Computed values

We ran DFT-r2SCAN on Tl2ZrO3 (thallium zirconium oxide) (Pnma, no. 62) and found that its energy relative to competing phases is 9 meV per atom.